First-principles data

r2SCAN meta-GGA run on Al₃Ga₂O₈ in C2/m, monoclinic finished: net spin moment = 0.1 μB per atom
r2SCAN+U run on Ca₂O₄V in P2₁/c, monoclinic finished: net spin moment = 0.0 μB per atom
r2SCAN+U run on BiMn₂O₅ in Pbam, orthorhombic finished: net spin moment = 0.0 μB per atom
r2SCAN meta-GGA run on AsNiV in P6̄2m, hexagonal finished: net spin moment = 0.0 μB per atom